Calculated properties

Calculations on substitutional P on the S site in freestanding 2H-MoS2 monolayer with hybrid DFT (HSE06) (remark: not checked against measurements) yield a formation energy when neutral (from black P and α-S) of 2.08 eV. With r2SCAN+rVV10, we obtain for free-standing 2H-phase WSe2 monolayer with one Se atom replaced by OH (remark: not checked against measurements) a formation energy when neutral (from O2 gas, H2 gas and solid Se) of -0.31 eV. With r2SCAN+rVV10, we obtain for substitutional Fe on the W site next to S vacancy in freestanding 2H-WS2 monolayer (remark: a lower bound, as the guest's own compounds aren't counted; not checked against measurements) an E^f(q = 0) at the W-rich limit, Fe chemical potential set by bulk bcc Fe of 3.84 eV and an E^f(q = 0) at the S-rich limit, Fe chemical potential set by bulk bcc Fe of 2.56 eV. With r2SCAN+rVV10, we obtain for free-standing 2H-phase MoSe2 monolayer with one Se atom replaced by CH (remark: a carrier spreads over the cell; not checked against measurements) a formation energy when neutral (from graphite, H2 gas and solid Se) of 2.41 eV. With rev-vdW-DF2, we obtain for substitutional Mg on the Mo site in freestanding 2H-MoTe2 monolayer (remark: a lower bound, as the guest's own compounds aren't counted; not checked against measurements) a formation energy E_f of the neutral defect in the Mo-rich limit, relative to hcp Mg of 2.21 eV and a formation energy E_f of the neutral defect in the Te-rich limit, relative to hcp Mg of 1.67 eV.